Simulation summary

Formula, Space group, Case, Functional, Remark, Result
Al8P7As, F-43m, -, PBEsol, without LO-TO splitting, maximum zone-center phonon frequency (no LO-TO splitting) 429 cm^-1
orthorhombic TiCu3, Pmmn, [010] axis strained uniaxially by -2%, r2SCAN, -, DOS near EF (about ±0.2 eV) 0.624 states/eV per atom; energy relative to the unstrained structure 2.268 meV per atom; uniaxial stress σ (positive in tension) -2.995 GPa
tetragonal BaLa2Hg3, P4/mmm, fixed CaLa2Hg3 cell, HSEsol, -, calculated band gap Eg 0.0 eV
orthorhombic Cd5S3Se2, Immm, -, MACE-MPA-0 (machine-learned potential), -, average volume per atom 22 A^3/atom